| Crystal | Symmetry | System | Functional | Remark | f component of the site's PAW-sphere spin magnetisation [electrons] |
|---|---|---|---|---|---|
| monoclinic zirconium dioxide | P21/c | defect pair of zirconium-site strontium and oxygen-site carbon, charge +1, spin 1/2, on the O site with 3 Zr at a mean 2.09 Å, about C1 symmetry, nucleus: Zr with 6 O at 2.00 to 2.30 Å and 1 C at 2.43 Å, 2.43 Å from the atom with the most spin | DFT-HSE06 | this charge is never the stable one | 0.001 |